[r2SCAN] amorphous Ga-Zn-O with Ga:Zn = 1:2, O atom (neighbours Ga at 1.85 Å (which has 4 O), Zn at 1.89 Å (4 O), Zn at 1.93 Å (3 O); 3.22 Å from the defect) at an O vacancy holding one H (charge 0; as H on metal; the missing O was bonded to 1 Ga and 3 Zn; nearest metals Ga at 1.8 Å, Zn at 2.1 Å, Zn at 2.2 Å, Zn at 3.0 Å and Ga at 3.3 Å) (remark: not checked against measurements; a learned potential made the glass; this form is never the stable one in HSE06): ¹⁷O isotropic hfcc = -57.7 MHz, smallest-magnitude principal value of the ¹⁷O hyperfine tensor = -48.1 MHz, principal ¹⁷O HFCC (middle in magnitude) = -48.2 MHz, principal ¹⁷O hyperfine coupling constant of largest magnitude = -76.9 MHz